Simulation summary

IrCu2 (space group P-3m1, No. 164)
functional: HSE06
second-order elastic constant C13: 113.1 GPa
second-order elastic constant C33: 309.3 GPa
second-order elastic constant C44: 62.27 GPa
Poisson's ratio from the Hill-averaged bulk and shear moduli: 0.309
isotropic aggregate VP: 4.856 km/s
polycrystalline transverse sound velocity: 2.553 km/s

As3BN4 (space group P-43m)
functional: PBEsol
remark: without LO-TO splitting
highest Γ-point phonon frequency: 758 cm^-1

In4NSbAs2 (space group Pmm2, No. 25)
functional: r2SCAN
calculated density: 5.954 g/cm3
mean nearest-neighbour distance: 2.437 Å
unit-cell parameter a: 4.172 Å
unit-cell parameter b: 8.524 Å
c-axis length: 5.842 Å
average nearest-neighbor distance around Sb (CN = 4): 2.806 Å

Ba3ZnO4 (space group R-3c)
functional: G0W0+BSE
lowest direct exciton binding energy: 0.572 eV
refractive index n at 589 nm with electron-hole interaction: 2.060

BaSrPdPtH8 (space group Cm, No. 8)
functional: MS1
calculated energy gap: 2.29 eV

ZrNbRuC (space group P-6m2)
functional: r2SCAN+SOC
formation enthalpy: -0.49 eV per atom

La2AlSi2 (space group Immm, No. 71)
functional: r2SCAN
bulk resistivity at room temperature: 58.2 micro-ohm cm

Na2BaO2 (space group P-3m1, No. 164)
functional: PBEsol
frequency of the lowest Γ-point optical mode (negative values denote imaginary frequencies): 102.2 cm^-1
average lattice thermal conductivity at 300 K: 2.809 W/m·K
lattice thermal conductivity perpendicular to the c axis at 300 K: 3.055 W/m·K
lattice thermal conductivity parallel to c (300 K): 2.317 W/m·K
average lattice thermal conductivity of the isotopically pure crystal at 300 K: 2.813 W/m·K
⟨ε∞⟩: 3.646

Mg3Cu2ZnO6 (space group Pm)
functional: rVV10
calculated energy gap: 0.00 eV

ordered MgSe0.4Te0.6 (space group I-4m2, No. 119), using the Mg5S2Te3 cell parameters
functional: HISS
calculated smallest direct gap: 3.769 eV

VTaP2 (space group P-3m1, No. 164), using the VWP2 cell parameters
functional: r2SCAN-L
remark: doubtful
average Fermi velocity: 2.766 10⁵ m/s

Zn3S2Se (space group R3m)
functional: optPBE-vdW
atomic volume: 21.6 Å³/atom